We ran r²SCAN + SOC on holes in SrSn3Te4 in P4/mmm (remark: The undoped crystal's own electrons and holes change the coefficient by 10 μV/K or more up to 10¹⁸ per cm³ at 600 K and up to 10¹⁹ at 900 K, and the second set's often at heavier doping and lower temperature too. Those values hang on the gap, and on giving electrons and holes the same relaxation time. r2SCAN usually makes a gap too narrow. HSE06 gives these bands a gap of 0.29 eV) and found that its S at carrier concentration 1e+18 cm⁻³ and T = 900 K is 86 μV K⁻¹, its S at carrier concentration 1e+19 cm⁻³ and T = 900 K is 200 μV K⁻¹, its S at carrier concentration 1e+20 cm⁻³ and T = 900 K is 179 μV K⁻¹ and its S at carrier concentration 1e+21 cm⁻³ and T = 900 K is 80 μV K⁻¹. When holes in CuZn2AlSe4 in I-42m is calculated with r²SCAN + SOC, the S at carrier concentration 1e+18 cm⁻³ and T = 900 K is 763 μV K⁻¹, the S at carrier concentration 1e+19 cm⁻³ and T = 900 K is 566 μV K⁻¹, the S at carrier concentration 1e+20 cm⁻³ and T = 900 K is 371 μV K⁻¹ and the S at carrier concentration 1e+21 cm⁻³ and T = 900 K is 193 μV K⁻¹. We ran r²SCAN + SOC on free carriers (electrons) in monoclinic Sr$_2$CaWO$_6$ and found that its S at carrier concentration 1e+18 cm⁻³ and T = 900 K is -764 μV K⁻¹, its S at carrier concentration 1e+19 cm⁻³ and T = 900 K is -566 μV K⁻¹, its S at carrier concentration 1e+20 cm⁻³ and T = 900 K is -369 μV K⁻¹ and its S at carrier concentration 1e+21 cm⁻³ and T = 900 K is -182 μV K⁻¹. When free carriers (electrons) in ordered ZnSe$_{0.5}$S$_{0.5}$ in #156 is calculated with r²SCAN + SOC, the S at carrier concentration 1e+18 cm⁻³ and T = 900 K is -417 μV K⁻¹, the S at carrier concentration 1e+19 cm⁻³ and T = 900 K is -226 μV K⁻¹ and the S at carrier concentration 1e+20 cm⁻³ and T = 900 K is -81 μV K⁻¹.